Simulation summary

amorphous oxide with a metal composition of In:Ga:Zn = 1:1:2, O atom (bonded to 1 Ga and 3 Zn; 3.01 Å from the defect) at an O vacancy with one H 3.4 Å away (charge -1; as H on metal; the missing O was bonded to 1 Ga and 3 Zn; the metals nearest to the vacant site are Zn at 1.5 Å, Ga at 1.6 Å, Zn at 2.8 Å, Zn at 3.3 Å and Zn at 3.4 Å) / HSE06 on r²SCAN geometries (remark: such values missed their lab check; a learned potential made the glass; metals trap two of the electrons, and in HSE06 such forms are almost never as stable as charge +1) / nuclear quadrupole coupling constant C_Q of ¹⁷O: 2.54 MHz
4H-SiC, boron–fluorine defect pair (B_C–Fᵢ), 4H polytype, charge +2, Cs symmetry, atom: the defect's F, with 1 B and 2 Si as neighbours / r2SCAN meta-GGA / maximum eigenvalue of the atom's 3×3 on-site Hessian block (all other atoms frozen): 29.7 eV/Å² / middle eigenvalue of the on-site force-constant matrix with all other atoms held fixed: 7.09 eV/Å² / lowest eigenvalue of the single-atom Hessian (all other atoms frozen): 4.82 eV/Å²
amorphous SiO₂ surface with an OH density of 4.1 nm⁻², etch step (*O)3SiF + HF(g) + NH3(g) → (*O)2SiF2 + *OH + NH3(g) (HF breaking the Si-O back bond, with NH3 as the proton's relay), starting geometry around one Si atom: Si-F bond of 1.59 Å, Si-O bonds of 1.60, 1.63 and 1.63 Å, in a cell of 1.45 nm² / ωB97M-V//r²SCAN+rVV10 with a CCSD(T) cluster correction (remark: r2SCAN+rVV10 missed its lab check on barriers; a better way to the gas may need less; one patch of a glass that a learned potential made; one site of one small amorphous model; the reference surface relaxed to a lower form; the surface is metastable, as it has a lower form) / highest overall barrier between any state and a later state, with the desorption step counted: 0.68 eV
an As vacancy near the interface of pseudomorphic In0.5Ga0.5As on InP(001), 0.8 Å into the In0.5Ga0.5As from interface 1, at a site bonded to 1 Ga + 3 In, Fermi level at the VBM of In0.5Ga0.5As, against grey As / HSE06 hybrid DFT (remark: one site in one model; not converged with the cell's size; not checked against measurements) / formation energy of the defect with charge q = -2: 4.55 eV / formation energy of the defect with charge q = -3: 5.79 eV
amorphous oxide with a metal composition of In:Ga:Zn = 2:1:2, O atom (bonded to 2 In, 1 Ga and 1 Zn; 3.25 Å from the defect) at interstitial H (charge -1; as a hydroxyl; nearest metals Zn at 2.4 Å, Zn at 2.5 Å, In at 2.7 Å, In at 2.9 Å and In at 3.0 Å) / LAK on r²SCAN geometries (remark: such values missed their lab check; a learned potential made the glass; it may ionize in a larger cell; metals trap two of the electrons, and in HSE06 such forms are almost never as stable as charge +1; includes a lasting rearrangement of the glass; the sign means little, as η is near 1) / nuclear quadrupole coupling constant C_Q of ¹⁷O: 1.78 MHz
CH₄(ads) on Ni₂Al₃(101̄1) with Al termination / rev-vdW-DF2 / length of the C–H bond in the adsorbed state: 1.10 angstrom
unsaturated bond on a Si atom bonded to three other Si atoms, close to the interface of HfSiO₄ on Si(001), 0.5 Å into the Si from interface 2, the lower (001) face of Si against HfSiO4, total charge 0, reaction: Si-Cl + H2O → Si-OH + HCl / r²SCAN+rVV10 (remark: one path at one site in one model; more than one step, with one saddle converged; not checked against measurements) / E_a (forward): 1.49 eV
surface reaction Hf(N(CH₃)₂)(ads) + H(ads) → Hf(ads) + HN(CH₃)₂(ads) on HfN(100) with Hf/N termination / optB88-vdW//rev-vdW-DF2 (remark: this method puts whole depositions too far uphill) / reaction energy for separately adsorbed reactants and products: 1.45 eV